Computed values

Q: What does DFT-r2SCAN give for interstitial H at the Σ3 (112)[1-10] symmetric tilt grain boundary in L12 Al3Sc (Γ = 1/1.64 atoms/nm²) (remark: not checked against measurements)?
A: The E$_{seg}$,min (bulk interstitial reference in Al$_{3}$Sc, negative = bound) is -0.74 eV.